{"formula": "TlNi₃O₆ (100) surface", "sg": "C2/m", "case": "9.4 Å thin film", "xc": "LDA", "net spin moment [μB per atom]": 0.2}
{"formula": "Rh₈Co", "sg": "I4/mmm", "xc": "HSE06", "remark": "not the ground state", "net spin moment [μB per atom]": 0.7}
{"formula": "Ru2NiCu5", "sg": "P3m1", "case": "(11-20) surface, 3.9 Å film", "xc": "PBEsol", "net spin moment [μB per atom]": 0.2}
{"formula": "Fe₄Co₄SiGe₃", "sg": "Pm", "xc": "r2SCAN", "net spin moment [μB per atom]": 1.2}
{"formula": "HfRhCoGa (110) surface", "sg": "F4̄3m", "case": "4.3 Å thin film", "xc": "r2SCAN", "net spin moment [μB per atom]": 0.2}
{"formula": "Co₂Al₅", "sg": "R3̄m", "xc": "PBEsol", "net spin moment [μB per atom]": 0.2}
{"formula": "Co₃Ni₅", "sg": "Cmmm", "xc": "HSE06", "net spin moment [μB per atom]": 1.2}
{"formula": "WVO₄", "sg": "Pbcn", "xc": "WC", "remark": "not the ground state", "net spin moment [μB per atom]": 0.4}
{"formula": "MnRh₂Ga (110) surface", "sg": "Fm3̄m", "case": "8.4 Å thin film", "xc": "HISS", "net spin moment [μB per atom]": 1.3}
{"formula": "YScFe₂CGe₂ (010) surface", "sg": "Cm", "case": "5.8 Å thin film", "xc": "HSE06", "net spin moment [μB per atom]": 0.6}
{"formula": "V₂Mn₃CoSi₂ (112̄0) surface", "sg": "R3m", "case": "5.9 Å thin film", "xc": "r2SCAN", "remark": "doubtful", "net spin moment [μB per atom]": 0.6}
{"formula": "CrFe₂Al", "sg": "P4/mmm", "xc": "LDA", "net spin moment [μB per atom]": 0.0, "measured": "CrFe2Al (L21, Fm-3m): saturation moment per atom = 0.417 μB (4.2 K)"}
{"formula": "Rh₂Co", "case": "thin film exposing the (0001) face, t_film ≈ 13 Å, surface ∥ parent {111}_cubic", "xc": "LDA", "net spin moment [μB per atom]": 0.5}
{"formula": "MnRhP (001) surface", "sg": "Pnma", "case": "7.0 Å thin film", "xc": "PBEsol", "net spin moment [μB per atom]": 1.1}
{"formula": "HoAsO₄ (110) surface", "sg": "I4₁/amd", "case": "5.0 Å thin film", "xc": "PBEsol", "net spin moment [μB per atom]": 0.7}
{"formula": "Mn2FePtNi4", "sg": "P-1", "xc": "HSE06", "net spin moment [μB per atom]": 1.8}
{"formula": "Ru₂Co₃Ni (112̄0) surface", "sg": "P3m1", "case": "3.9 Å thin film", "xc": "r2SCAN", "net spin moment [μB per atom]": 1.2}
{"formula": "RbFeMo₂O₈", "sg": "P3̄", "xc": "HSE06", "remark": "not the ground state", "net spin moment [μB per atom]": 0.4}
{"formula": "NiWO₄", "sg": "P2₁/c", "xc": "HSE06", "net spin moment [μB per atom]": 0.3}
{"formula": "BaMnAs₂O₈", "sg": "C2/m", "xc": "r2SCAN+rVV10", "remark": "not the ground state", "net spin moment [μB per atom]": 0.2}
{"formula": "Fe₄P₂O₁₁", "sg": "P1̄", "xc": "HSE06", "remark": "not the ground state", "net spin moment [μB per atom]": 1.2}
{"formula": "BaMn₂Bi₂ (100) surface", "sg": "I4/mmm", "case": "4.5 Å thin film", "xc": "HSE12", "remark": "not the ground state", "net spin moment [μB per atom]": 2.0}
{"formula": "Fe₂CoNi₃ (010) surface", "sg": "Cmmm", "case": "5.2 Å thin film", "xc": "WC", "net spin moment [μB per atom]": 1.6}
{"formula": "MnCo₂Pt₅", "sg": "Fmm2", "xc": "PBEsol", "net spin moment [μB per atom]": 1.2}
{"formula": "CoNi₂Zn", "sg": "R3̄m", "xc": "HSE06", "net spin moment [μB per atom]": 0.9}
{"formula": "TiCu₂ (101̄0) surface", "sg": "P6₃/mmc", "case": "4.2 Å thin film", "xc": "HSE06", "net spin moment [μB per atom]": 0.4}
{"formula": "Fe₅Pt₅Pd₂ (100) surface", "sg": "C2/m", "case": "12.1 Å thin film", "xc": "PBEsol", "net spin moment [μB per atom]": 1.4}
{"formula": "Mn₃CoSe₄", "sg": "P4̄3m", "xc": "HSE06", "remark": "not the ground state; doubtful", "net spin moment [μB per atom]": 1.5}
{"formula": "Mn₂Co₄AlSi", "sg": "C2/m", "xc": "HSE06", "net spin moment [μB per atom]": 1.3}
{"formula": "Ti6NbVCo8", "sg": "I4/mmm", "xc": "r2SCAN", "remark": "doubtful: the run may have ended in a false, metastable or unconverged electronic or spin state", "net spin moment [μB per atom]": 0.4}
{"formula": "Ca₂MnBr₆", "sg": "C2/m", "xc": "r2SCAN+rVV10", "net spin moment [μB per atom]": 0.6}
{"formula": "CrIr₂ (101̄0) surface", "sg": "P6̄2m", "case": "18.5 Å thin film", "xc": "PBEsol", "net spin moment [μB per atom]": 0.2}